DFT results

We ran HSE06 on Co2PtNi [I4/mmm, no. 139] (biaxially strained by -3% in the (100) plane, cell otherwise fixed) and found that its theoretical band gap is 0.0 eV.
When HgI2Cl [P1] is calculated with r²SCAN+D3(BJ), the volume is 37 Å³/atom.
We ran r²SCAN+D3(BJ) on vanadium ditelluride [P-3m1, no. 164] ([1-100], [0001] shear strain component = +3.6%) and found that its theoretical band gap is 0.0 eV.
We ran r²SCAN on Sr2Mg2SiGe [P4mm] (-2.25% uniaxial strain along [110]) and found that its volume is 26 Å³/atom.